ωB97M-V//ωB97X-D3(BJ) predicts that the gas-phase dissociation NEtMe⁻ → C2H5⁻ + NMe (parent molecule: ethylmethylaminyl radical) (remark: not checked against measurements) has an E_diss at 0 K of 3.91 eV.
ωB97M-V//ωB97X-D3(BJ) gives the gas-phase dissociation InMe(NCO)⁻ → InMe + NCO⁻ (remark: not checked against measurements) an E_diss at 0 K of 1.33 eV.
ωB97M-V//ωB97X-D3(BJ) gives the gas-phase dissociation tBuOH⁺ → OtBu⁺ (rearranged) + H (parent molecule: tert-butanol) (remark: not checked against measurements) an E_diss at 0 K of 0.67 eV.
ωB97M-V//ωB97X-D3(BJ) gives the RuF4 + F⁺ dissociation channel of isolated RuF5⁺ (remark: not checked against measurements) an E_diss at 0 K of 7.57 eV.
ωB97M-V//ωB97X-D3(BJ) predicts that the gas-phase dissociation iBu⁻ → Me2C=CH2 + H⁻ (parent molecule: isobutyl radical) (remark: not checked against measurements) has an E_diss at 0 K of 0.56 eV.
ωB97M-V//ωB97X-D3(BJ) gives the gas-phase dissociation Co(C2Me2)(CO)(NO)⁻ → Co(CO)(NO)⁻ + MeC≡CMe (C2Me2: 2-butyne) (remark: not checked against measurements; the double hybrid and the other functionals disagree; spin-contaminated) an E_diss at 0 K of 0.60 eV.
ωB97M-V//ωB97X-D3(BJ) predicts that the gas-phase dissociation AlMe(OMe)2⁻ → Al(OMe)2 + CH3⁻ (remark: not checked against measurements; the ion is at best metastable) has an E_diss at 0 K of 3.50 eV.
ωB97M-V//ωB97X-D3(BJ) gives the gas-phase dissociation CuF(NH2)⁺ → CuF + NH2⁺ (remark: not checked against measurements; the double hybrid and the other functionals disagree; a ground state's spin is unsure) an E_diss at 0 K of 3.82 eV.
ωB97M-V//ωB97X-D3(BJ) predicts that the gas-phase dissociation Ru(CO)2(CNMe)⁻ → Ru(CO)2 + CNMe⁻ (as loosely held pieces) (CNMe: methyl isocyanide) (remark: not checked against measurements) has an E_diss at 0 K of 2.98 eV.
ωB97M-V//ωB97X-D3(BJ) predicts that the CHF2CHF⁺ + F dissociation pathway of isolated CHF2CHF2⁺ (parent molecule: 1,1,2,2-tetrafluoroethane) (remark: not checked against measurements) has an E_diss at 0 K of 2.85 eV.
ωB97M-V//ωB97X-D3(BJ) gives removal of one neutral hydrogen atom from gaseous IrH(CO)2⁻ to leave Ir(CO)2⁻ (remark: not checked against measurements) an E_diss at 0 K of 2.63 eV.
ωB97M-V//ωB97X-D3(BJ) predicts that H⁻ formation from gas-phase SbH2⁻ by neutral loss of SbH (remark: not checked against measurements) has an E_diss at 0 K of 3.18 eV.
ωB97M-V//ωB97X-D3(BJ) gives the gas-phase dissociation PMe2(SMe)⁺ → PMe2 + SMe⁺ (remark: not checked against measurements) an E_diss at 0 K of 4.33 eV.
ωB97M-V//ωB97X-D3(BJ) gives the gas-phase dissociation W(OMe)4⁺ → W(OMe)3⁺ + OCH3 (remark: not checked against measurements) an E_diss at 0 K of 3.32 eV.
ωB97M-V//ωB97X-D3(BJ) gives the dissociation of SrS⁻ into Sr and S⁻ in the gas phase (remark: not checked against measurements) an E_diss at 0 K of 2.39 eV.
ωB97M-V//ωB97X-D3(BJ) predicts that the gas-phase dissociation Fe(C2Me2)(CO)3⁻ → Fe(CO)3⁻ + MeC≡CMe (C2Me2: 2-butyne) (remark: not checked against measurements; the double hybrid and the other functionals disagree; a ground state's spin is unsure) has an E_diss at 0 K of 1.65 eV.
ωB97M-V//ωB97X-D3(BJ) gives Pt(CO)2(NH3)⁺ → Pt(CO)2⁺ + NH3 (gas phase) (remark: not checked against measurements) an E_diss at 0 K of 1.86 eV.
ωB97M-V//ωB97X-D3(BJ) predicts that the gas-phase dissociation Si(nBu)Cl2⁺ → Si(nBu)Cl + Cl⁺ (remark: not checked against measurements) has an E_diss at 0 K of 9.62 eV.
ωB97M-V//ωB97X-D3(BJ) predicts that the gas-phase dissociation Ti(NH2)2(NMe2)2⁺ → Ti(NH2)(NMe2)2 + NH2⁺ (remark: not checked against measurements) has an E_diss at 0 K of 7.78 eV.
ωB97M-V//ωB97X-D3(BJ) gives the gas-phase dissociation SiH(NMe2)3⁺ → SiH(NMe2)2 + NMe2⁺ (remark: not checked against measurements; a ground state's spin is unsure; the ion is taken intact, though it has a lower isomer) an E_diss at 0 K of 5.59 eV.
ωB97M-V//ωB97X-D3(BJ) gives the TiCl(OH)2⁺ + Cl dissociation pathway of isolated TiCl2(OH)2⁺ (remark: not checked against measurements) an E_diss at 0 K of 1.42 eV.
ωB97M-V//ωB97X-D3(BJ) predicts that the gas-phase dissociation HfF(NMe2)⁺ → HfF⁺ + NMe2 (remark: not checked against measurements; spin-contaminated) has an E_diss at 0 K of 4.38 eV.
ωB97M-V//ωB97X-D3(BJ) predicts that the gas-phase dissociation SiF2(OMe)⁻ → SiF(OMe) + F⁻ (remark: not checked against measurements) has an E_diss at 0 K of 3.13 eV.
ωB97M-V//ωB97X-D3(BJ) gives the gas-phase dissociation H2O2⁻ (rearranged) → HO2⁻ + H (parent molecule: hydrogen peroxide) (remark: not checked against measurements) an E_diss at 0 K of 3.80 eV.